orthorhombic RbSi2N2I3 (Pmmn); DFT-PBEsol (remark: doubtful); density of electronic states g(E) within roughly 0.4 eV on either side of the Fermi level 0.271 states/eV per atom
orthorhombic Mg2ZrO4 (Pbam); SOGGA; average electronic part of the relative permittivity 3.852; mean long-wavelength refractive index 1.962
ZrPt2S2Se4 (P3m1), +3% shear strain between [11-20] and [1-100]; r²SCAN+D3(BJ); minimum optical phonon frequency ω_min at the Γ point (imaginary modes negative) 23.84 1/cm
Sn4TiS4Se6 (P3m1), +2.25% biaxial strain in the (0001) plane; SevenNet-l3i5+D3(BJ) (machine-learned potential); minimum optical phonon frequency ω_min at the Γ point (imaginary modes negative) 13.62 1/cm